(H3O)UO2(HSeO3)(SeO4) in P21/c by r2SCAN with spin–orbit coupling → hole-band spin splitting 0.00 meV, valence-band spin-splitting constant 0.00 eV Å, spin-orbit-induced spin splitting in the conduction band 0.00 meV, spin-splitting strength α in the conduction band 0.00 eV Å
Nb$_{2}$SnBa$_{3}$O$_{9}$ in P$\bar{3}$m1, trigonal by r2SCAN with spin–orbit coupling → hole-band spin splitting 0.00 meV, valence-band spin-splitting constant 0.00 eV Å, conduction-band split-off energy 0.091 eV, spin-orbit-induced spin splitting in the conduction band 0.00 meV, spin-splitting strength α in the conduction band 0.00 eV Å
Be2PtBr8 in C2/m by r2SCAN with spin–orbit coupling → hole-band spin splitting 0.00 meV, valence-band spin-splitting constant 0.00 eV Å, spin-orbit-induced spin splitting in the conduction band 0.00 meV, spin-splitting strength α in the conduction band 0.00 eV Å
BaB$_{2}$Se$_{6}$ in Cmce, orthorhombic by r2SCAN with spin–orbit coupling → hole-band spin splitting 0.00 meV, valence-band spin-splitting constant 0.00 eV Å, spin-orbit-induced spin splitting in the conduction band 0.00 meV, spin-splitting strength α in the conduction band 0.00 eV Å
TlLiHPO$_{3}$ in C2, monoclinic by r2SCAN with spin–orbit coupling → hole-band spin splitting 3 meV, spin-orbit-induced spin splitting in the conduction band 270 meV
MgCr$_{2}$O$_{7}$ (magnesium dichromate) in P2$_{1}$, monoclinic by r2SCAN with spin–orbit coupling → hole-band spin splitting 0.00 meV, spin-orbit-induced spin splitting in the conduction band 0.00 meV
Bi2O2IBr in P4mm by r2SCAN with spin–orbit coupling → hole-band spin splitting 36 meV, valence-band spin-splitting constant 0.54 eV Å, spin-orbit-induced spin splitting in the conduction band 23 meV, spin-splitting strength α in the conduction band 0.48 eV Å
C8H5BrN4 in P21/c by r2SCAN with spin–orbit coupling → hole-band spin splitting 0.00 meV, valence-band spin-splitting constant 0.00 eV Å, spin-orbit-induced spin splitting in the conduction band 0.00 meV, spin-splitting strength α in the conduction band 0.00 eV Å
BaWO$_{4}$ (barium tungstate) in P2$_{1}$/m, monoclinic by r2SCAN with spin–orbit coupling → hole-band spin splitting 0.00 meV, valence-band spin-splitting constant 0.00 eV Å, spin-orbit-induced spin splitting in the conduction band 0.00 meV, spin-splitting strength α in the conduction band 0.00 eV Å
C$_{10}$H$_{11}$NO$_{2}$ in P2$_{1}$, monoclinic by r2SCAN with spin–orbit coupling → hole-band spin splitting 2 meV, spin-orbit-induced spin splitting in the conduction band 0.00 meV
BiCsBrF$_{3}$ in C2/m, monoclinic by r2SCAN with spin–orbit coupling → hole-band spin splitting 0.00 meV, valence-band spin-splitting constant 0.00 eV Å, spin-orbit-induced spin splitting in the conduction band 0.00 meV, spin-splitting strength α in the conduction band 0.00 eV Å
K2CuAuCl6 in I4/mmm by r2SCAN with spin–orbit coupling → hole-band spin splitting 0.00 meV, valence-band spin-splitting constant 0.00 eV Å, spin-orbit-induced spin splitting in the conduction band 0.00 meV, spin-splitting strength α in the conduction band 0.00 eV Å